Calculated properties

formula	case	method	remark	percolation barrier for migration, referenced to the deepest site, charge +1 [eV]
H interstitial in amorphous InGaZnO₄ (cooling rate 3 K/ps)	number of atoms: 168, sample index: 1	HSE06 (relaxed in HSE06)	a learned potential made the glass; the activation energy is too high, to judge by measurements; corrected for the glass's own relaxation	1.47